Calculated properties

KAgZnS2 (space group Cmme); r²SCAN+rVV10; formation energy: -0.85 eV/atom